First-principles data

1. bare (110) face of GaAs, surface As atom (bonded to 3 Ga, and to Si of the adsorbate; 0.2 Å below the adsorbate-free surface's top heavy atom) beside the adsorbed product of the step SiMe3(NMe2) → SiMe3* + NMe2*, at a coverage of 0.74/nm²: PBEsol ΔSCF on r2SCAN+rVV10 geometries (remark: its lab check passed, but had no case like this; the product may have lower forms) binding energy offset of the arsenic 3d5/2 photoemission peak from the substrate's own peak 0.18 eV